Calculated properties

HISS predicts that Cu on the Co site (Cu$_{Co}$) in Mn$_{2}$FeCoN$_{4}$ (No. 82) (site fraction 1/4) has a density of states within about 0.4 eV of the Fermi level of 0.203 states/eV per atom.